Simulation summary

Crystal  Case  Method  Remark  Result
a free-standing (111) film of 5 cation layers cut from cubic (Fm-3m) HfO2  with 4 H2O taken up on each face per 44 Å² cell  r2SCAN+rVV10  not checked against measurements; the film left that phase as it relaxed, and what it became depends on the search; some molecules are loosely bound and turn easily; sensitive to the arrangement of H; the k-mesh can miss a band edge  ionisation energy (face with the higher vacuum level) 5.46 eV; ionisation energy (face with the lower vacuum level) 5.39 eV
freestanding (001)-oriented tetragonal Hf$_{0.5}$Zr$_{0.5}$O$_{2}$ (P42/nmc) thin film with a thickness of 6 cation layers  indexed on a 3.6 × 3.6 × 5.2 Å cell, Hf and Zr in alternate planes, at +1.5% biaxial strain, bare, held to its symmetry  r2SCAN+rVV10  not checked against measurements; keeps its phase only while its symmetry is held; the k-mesh can miss a band edge  ionisation energy (mean of both faces) 7.42 eV; electron affinity (mean of both faces) 3.48 eV; calculated band gap (counting any surface states) 3.94 eV